According to r2SCAN+rVV10 shifted to the HSE06 gap, C$_{32}$H$_{24}$Cl$_2$Cu$_2$N$_4$O$_6$ (P-1) has a photon energy hν at the 1 per micron onset of direct absorption of 3.68 eV, a calculated optical absorption onset relative to E$_g$ of 0.12 eV, a photon energy hν at the 10 per micron onset of direct absorption of 5.06 eV, a direct-transition absorption coefficient α(589 nm) of 0.00 per μm and an ideal solar conversion efficiency of a 0.5 micron thick PV cell without phonon-assisted absorption of 0.3 %.
At the r2SCAN+U+rVV10 shifted to the HSE06 gap level, NiZrBr$_6$ (P-31m) shows a photon energy hν at the 1 per micron onset of direct absorption of 3.65 eV, a calculated optical absorption onset relative to E$_g$ of 0.24 eV, a photon energy hν at the 10 per micron onset of direct absorption of 4.11 eV, a direct-transition absorption coefficient α(589 nm) of 0.00 per μm and an ideal solar conversion efficiency of a 0.5 micron thick PV cell without phonon-assisted absorption of 0.7 %.
According to r2SCAN shifted to the HSE06 gap with spin–orbit coupling, Bi$_3$ScO$_6$ (P2$_1$/c) has a photon energy hν at the 1 per micron onset of direct absorption of 3.26 eV, a calculated optical absorption onset relative to E$_g$ of 0.29 eV, a photon energy hν at the 10 per micron onset of direct absorption of 3.51 eV, a direct-transition absorption coefficient α(589 nm) of 0.00 per μm and an ideal solar conversion efficiency of a 0.5 micron thick PV cell without phonon-assisted absorption of 2.6 %.
According to r2SCAN+rVV10 shifted to the HSE06 gap, C14H15N3 (Cc) has a photon energy hν at the 1 per micron onset of direct absorption of 4.42 eV, a calculated optical absorption onset relative to E$_g$ of 0.05 eV, a photon energy hν at the 10 per micron onset of direct absorption of 4.46 eV, a direct-transition absorption coefficient α(589 nm) of 0.00 per μm and an ideal solar conversion efficiency of a 0.5 micron thick PV cell without phonon-assisted absorption of 0.0 %.
According to r2SCAN shifted to the HSE06 gap, Ba$_2$Ti$_4$O$_9$F$_2$ (C2/m) has a photon energy hν at the 1 per micron onset of direct absorption of 4.29 eV, a calculated optical absorption onset relative to E$_g$ of 0.18 eV, a photon energy hν at the 10 per micron onset of direct absorption of 4.85 eV, a direct-transition absorption coefficient α(589 nm) of 0.00 per μm and an ideal solar conversion efficiency of a 0.5 micron thick PV cell without phonon-assisted absorption of 0.0 %.
According to r2SCAN+rVV10 shifted to the HSE06 gap, CsHg$_2$VCl$_8$ (P-1) has a photon energy hν at the 1 per micron onset of direct absorption of 4.08 eV, a calculated optical absorption onset relative to E$_g$ of 1.07 eV, a photon energy hν at the 10 per micron onset of direct absorption of 4.41 eV, a direct-transition absorption coefficient α(589 nm) of 0.00 per μm and an ideal solar conversion efficiency of a 0.5 micron thick PV cell without phonon-assisted absorption of 0.5 %.
At the r2SCAN shifted to the HSE06 gap level, calcium metasilicate-walstromite shows a photon energy hν at the 1 per micron onset of direct absorption of 7.19 eV, a calculated optical absorption onset relative to E$_g$ of 0.59 eV, a photon energy hν at the 10 per micron onset of direct absorption of 8.13 eV, a direct-transition absorption coefficient α(589 nm) of 0.00 per μm and an ideal solar conversion efficiency of a 0.5 micron thick PV cell without phonon-assisted absorption of 0.0 %.
According to r2SCAN shifted to the HSE06 gap, RbCuO$_2$ (Cmcm) has a photon energy hν at the 1 per micron onset of direct absorption of 3.50 eV, a calculated optical absorption onset relative to E$_g$ of 0.48 eV, a photon energy hν at the 10 per micron onset of direct absorption of 4.33 eV, a direct-transition absorption coefficient α(589 nm) of 0.00 per μm and an ideal solar conversion efficiency of a 0.5 micron thick PV cell without phonon-assisted absorption of 0.9 %.
According to r2SCAN+U+rVV10 shifted to the HSE06 gap, MnSnBr$_4$ (C2/m) has a photon energy hν at the 1 per micron onset of direct absorption of 3.52 eV, a calculated optical absorption onset relative to E$_g$ of 0.48 eV, a photon energy hν at the 10 per micron onset of direct absorption of 3.79 eV, a direct-transition absorption coefficient α(589 nm) of 0.00 per μm and an ideal solar conversion efficiency of a 0.5 micron thick PV cell without phonon-assisted absorption of 1.1 %.
According to r2SCAN shifted to the HSE06 gap, K2PmTbO4 (P2/m) (remark: 4f levels left out) has a photon energy hν at the 1 per micron onset of direct absorption of 5.41 eV, a calculated optical absorption onset relative to E$_g$ of 0.13 eV, a photon energy hν at the 10 per micron onset of direct absorption of 5.64 eV, a direct-transition absorption coefficient α(589 nm) of 0.00 per μm and an ideal solar conversion efficiency of a 0.5 micron thick PV cell without phonon-assisted absorption of 0.0 %.
According to r2SCAN shifted to the HSE06 gap, Li$_6$OF$_4$ (Cmcm) has a photon energy hν at the 1 per micron onset of direct absorption of 7.46 eV, a calculated optical absorption onset relative to E$_g$ of 1.19 eV, a photon energy hν at the 10 per micron onset of direct absorption of 7.66 eV, a direct-transition absorption coefficient α(589 nm) of 0.00 per μm and an ideal solar conversion efficiency of a 0.5 micron thick PV cell without phonon-assisted absorption of 0.0 %.
According to r2SCAN+U+rVV10 shifted to the HSE06 gap, CoC8O4F4·4H2O (P-1) has a photon energy hν at the 1 per micron onset of direct absorption of 4.05 eV, a calculated optical absorption onset relative to E$_g$ of 0.02 eV, a photon energy hν at the 10 per micron onset of direct absorption of 4.40 eV, a direct-transition absorption coefficient α(589 nm) of 0.00 per μm and an ideal solar conversion efficiency of a 0.5 micron thick PV cell without phonon-assisted absorption of 0.0 %.
At the r2SCAN+U shifted to the HSE06 gap level, Ca$_2$ZnFeSi$_4$O$_{12}$ (C2) shows a photon energy hν at the 1 per micron onset of direct absorption of 5.55 eV, a calculated optical absorption onset relative to E$_g$ of 2.01 eV, a photon energy hν at the 10 per micron onset of direct absorption of 6.78 eV, a direct-transition absorption coefficient α(589 nm) of 0.00 per μm and an ideal solar conversion efficiency of a 0.5 micron thick PV cell without phonon-assisted absorption of 0.0 %.
According to r2SCAN shifted to the HSE06 gap, Ti$_2$O(AsO$_4$)$_2$·H$_2$O (C2) has a photon energy hν at the 1 per micron onset of direct absorption of 5.05 eV, a calculated optical absorption onset relative to E$_g$ of 0.10 eV, a photon energy hν at the 10 per micron onset of direct absorption of 5.14 eV, a direct-transition absorption coefficient α(589 nm) of 0.00 per μm and an ideal solar conversion efficiency of a 0.5 micron thick PV cell without phonon-assisted absorption of 0.0 %.
At the r2SCAN shifted to the HSE06 gap level, Al$_2$S$_3$ (aluminum sulfide) (R-3c) shows a photon energy hν at the 1 per micron onset of direct absorption of 4.12 eV, a calculated optical absorption onset relative to E$_g$ of 0.75 eV, a photon energy hν at the 10 per micron onset of direct absorption of 4.60 eV, a direct-transition absorption coefficient α(589 nm) of 0.00 per μm and an ideal solar conversion efficiency of a 0.5 micron thick PV cell without phonon-assisted absorption of 0.0 %.
At the r2SCAN+U shifted to the HSE06 gap level, Rb$_2$Co$_2$O$_3$ (Pnma) shows a photon energy hν at the 1 per micron onset of direct absorption of 3.48 eV, a calculated optical absorption onset relative to E$_g$ of 0.69 eV, a photon energy hν at the 10 per micron onset of direct absorption of 4.11 eV, a direct-transition absorption coefficient α(589 nm) of 0.00 per μm and an ideal solar conversion efficiency of a 0.5 micron thick PV cell without phonon-assisted absorption of 1.8 %.